Computed values

SevenNet-l3i5 (machine-learned potential) run on WNi3 (I4/mmm), neutral vacant Ni site (site 1 of 2), supercell of 36 atoms, under tungsten-rich conditions finished: formation energy = 1.35 eV
HSE06 hybrid DFT run on Hf6InAl (P4/mmm), Pb substituting for Al, 1 in 4 finished: density of states within about 0.4 eV of the Fermi level = 0.695 states/eV per atom
DFT (PBEsol) run on Sr2Pd5Au5 (Pmmm), Ba dopant on a Sr site (next to 6 Au and 12 Pd), substitution level 1/4 finished: substitution energy = 0.04 eV
HSE06 hybrid DFT run on YTlGeBr6(11-20) surface (P312), 7.2 Å slab finished: calculated smallest direct gap = 4.436 eV